DFT (r2SCAN) predicts that Nb4W2SiGe3 (Amm2, #38) has an electronic DOS in a window of about ±0.4 eV centered on the Fermi energy of 0.562 states/eV per atom, a modulus of rigidity (Hill average) of 112.2 GPa, a VRH Young's modulus of 285.7 GPa, an energy of mixing ΔE_mix (reference states: Nb2WSi2 and Nb2WGe2, both in space group P4/mbm) of -0.144 meV per atom, a Poisson's ratio (Hill) of 0.273 and a longitudinal wave velocity of the polycrystalline aggregate of 5.919 km s⁻¹.